Computed values

Task: estimate the r2SCAN result for the (101̄1) Ni1 Sn1 surface (P6/mmm) (5.2 Å thick film).
Answer: DOS near E_F (about ±0.2 eV) 0.537 states/eV per atom